When InCuNiSn [No. 216] is calculated with PBE, the electronic density of states near the Fermi level (within about 0.2 eV) is 0.527 states/eV per atom and the mean Fermi velocity ⟨vF⟩ is 6.874 10⁵ m/s. When RhCuAl6 [No. 187] (at 2.5 GPa) is calculated with PBEsol, the electronic density of states near the Fermi level (within about 0.2 eV) is 0.341 states/eV per atom. We ran r2SCAN+SOC on Ba3P [P63/mcm] (at 2 GPa) and found that its electronic density of states near the Fermi level (within about 0.2 eV) is 1.170 states/eV per atom. When PtNiGeSi [No. 6] (-2.4% biaxial strain parallel to (001)) is calculated with AM05, the electronic density of states near the Fermi level (within about 0.2 eV) is 0.381 states/eV per atom.